According to r2SCAN ΔSCF on r2SCAN+rVV10 geometries, a C atom (in C10H14IrO4; bonded to 3 H and C; C-C 1.50 Å; one of 2 alike) of the adsorbed product of the step O-H* + Ir(acac)3 → O-Ir(acac)2* + Hacac on surface-hydroxylated (0001) α-Al$_{2}$O$_{3}$ (areal density of bridging OH = 15.3 nm⁻²) (adsorbed at an areal density of 0.73/nm²) (remark: not checked against measurements; the product may have lower forms) has a core-level C 1s binding-energy shift (relative to C bonded to 3 H and C in gaseous Ir(acac)3) of -0.90 eV, an initial-state part of the C 1s shift (relative to C bonded to 3 H and C in gaseous Ir(acac)3) of -0.11 eV and a final-state (screening) part of the C 1s shift (relative to C bonded to 3 H and C in gaseous Ir(acac)3) of -0.79 eV.

At the PBEsol ΔSCF on r2SCAN+rVV10 geometries level, a C atom (in C9H21HfO3; bonded to H, O and 2 C; one of 3 alike) of the adsorbed product of the step O-H* + Hf(OiPr)4 → O-Hf(OiPr)3* + iPrOH on hydroxylated monoclinic HfO$_{2}$($\bar{1}$11) surface (2.3 terminal OH/nm², 2.3 bridging OH/nm²) (adsorbed at an areal density of 0.76/nm²) (remark: not checked against measurements; the product may have lower forms) shows a core-level C 1s binding-energy shift (relative to C bonded to H, O and 2 C in gaseous Hf(OiPr)4) of 0.02 eV.

According to PBEsol ΔSCF on r2SCAN+rVV10 geometries, a C atom (bonded to 2 H and 2 F) of intact adsorbed CH2F2 on bare TiN(100) (coverage 0.86 per nm²) (remark: not checked against measurements; the hole is probably overscreened in this small cell) has a core-level C 1s binding-energy shift (relative to C bonded to 2 H and 2 F in gaseous CH2F2, after adding the adsorbate-free surface's work function) of -2.80 eV.

At the r2SCAN ΔSCF on HSE06 geometries level, a C atom (bonded to 1 H at 1.08 Å, 1 C at 1.55 Å and 2 Si at 1.85 to 1.93 Å; 1.2 Å from the defect's centre; 1.5 Å into the 4H-SiC from the interface at the Si face (0001) of 4H-SiC) at a regular C-C bond with added 2 F (charge 0; 0.4 Å into the 4H-SiC from the interface at the Si face (0001) of 4H-SiC) in a stack of SiO2 on the polar faces of 4H-SiC (model 4) (remark: atoms' shifts narrowly missed their lab check; one small model of the interface; a bond of the stack has broken; the named bond stays whole, and another breaks) shows a core-level C 1s binding-energy shift (relative to the mean line inside the 4H-SiC without the defect) of 0.47 eV.

At the PBEsol ΔSCF on r2SCAN+rVV10 geometries level, a C atom (in C2H3O2; bonded to 3 H and C) of reacted acetic acid (split into C2H3O2 (on La) and H (on O)) on hydroxylated h-La$_{2}$O$_{3}$(0001) with 10.0 OH nm⁻² (adsorbed at an areal density of 0.83/nm²) (remark: not checked against measurements; one of several forms of this termination; the surface is metastable, as it has a lower form; other products may be lower; a little less sure, as it converged slowly) shows a core-level C 1s binding-energy shift (relative to C bonded to 3 H and C in gaseous AcOH) of -2.18 eV.

At the PBEsol ΔSCF on r2SCAN+rVV10 geometries level, a C atom (bonded to 2 H, N and C, and to Mo of the surface) of intact adsorbed Hf(NEt2)4 on bare Mo(110) (coverage 0.65 per nm²) (remark: not checked against measurements) shows a core-level C 1s binding-energy shift (relative to C bonded to 2 H, N and C in gaseous Hf(NEt2)4, a mean over 8 such atoms, after adding the adsorbate-free surface's work function) of -0.43 eV.

At the PBEsol ΔSCF on r2SCAN+rVV10 geometries level, a C atom (in C2H6GaO3; bonded to 3 H and O) of the adsorbed product of the step O-GaMe2* + O3 → O-GaMe(OOOMe)* (earlier: GaMe3 binds at O-H and loses Me as CH4) on hydroxylated β-Ga2O3(010), with 5.8 terminal OH and 5.8 bridging OH per nm² (coverage 0.73 per nm²) (remark: not checked against measurements; the product may have lower forms) shows a core-level C 1s binding-energy shift (relative to C bonded to 3 H and Ga in gaseous GaMe3) of 1.35 eV.

At the PBEsol ΔSCF on r2SCAN+rVV10 geometries level, a C atom (in C5H5; bonded to H and 2 C; C-C 1.36 to 1.45 Å; one of 2 alike) of the adsorbed product of the step MgCp2 → Mg(C5H5)* + C5H5* on Ge(100)-p(2×2) (clean, buckled dimers) (adsorbed at an areal density of 0.78/nm²) (remark: not checked against measurements; the product may have lower forms) shows a core-level C 1s binding-energy shift (relative to C bonded to H, 2 C and Mg in gaseous MgCp2) of -1.22 eV.

According to r2SCAN ΔSCF on r2SCAN+rVV10 geometries, a C atom (bonded to H and 2 C, and to Ru of the surface; one of 4 alike) of intact adsorbed phenol on bare RuAl(110) surface (adsorbed at an areal density of 1.00/nm²) (remark: not checked against measurements) has a core-level C 1s binding-energy shift (relative to C bonded to H and 2 C in gaseous phenol, a weighted mean over 5 such atoms, after adding the adsorbate-free surface's work function) of -1.26 eV, an initial-state part of the C 1s shift (relative to C bonded to H and 2 C in gaseous phenol, a weighted mean over 5 such atoms, after adding the adsorbate-free surface's work function) of 1.55 eV and a final-state (screening) part of the C 1s shift (relative to C bonded to H and 2 C in gaseous phenol, a weighted mean over 5 such atoms, after adding the adsorbate-free surface's work function) of -2.81 eV.

According to RPBE ΔSCF on r2SCAN+rVV10 geometries, a C atom (bonded to 3 H and N; one of 4 alike) of intact adsorbed SiH2(NMe2)2 on Ir(111), with a quarter layer of O in fcc hollows (2×2) (coverage 0.98 per nm²) (remark: not checked against measurements; at best metastable, as a reacted form is lower) has a core-level C 1s binding-energy shift (relative to C bonded to 3 H and N in gaseous SiH2(NMe2)2, after adding the adsorbate-free surface's work function) of -0.37 eV.

At the HSE06 ΔSCF on r2SCAN+rVV10 geometries level, a C atom (in C4H10Al; bonded to 3 H and C; C-C 1.54 Å) of the adsorbed product of the step O-H* + AlEt3 → O-AlEt2* + C2H6 on OH-terminated amorphous Ta$_{2}$O$_{5}$ (4.7 OH nm⁻²) (adsorbed at an areal density of 0.79/nm²) (remark: not checked against measurements; one small patch, and a learned potential made the glass; the surface is metastable, as it has a lower form; the product may have lower forms) shows a core-level C 1s binding-energy shift (relative to C bonded to 3 H and C in gaseous AlEt3) of -1.62 eV.

At the HSE06 ΔSCF on r2SCAN+rVV10 geometries level, a C atom (in a molecule with no bond to the surface; bonded to 2 O and C) of intact adsorbed tBuCOOH on α-cristobalite SiO$_{2}$(101) with OSiMe3 and OH coverages of 2.4 and 2.4 nm⁻² (adsorbed at an areal density of 0.61/nm²) (remark: not checked against measurements; one of several forms of this termination; at best metastable, as a reacted form is lower) shows a core-level C 1s binding-energy shift (relative to C bonded to 2 O and C in gaseous tBuCOOH) of -0.86 eV.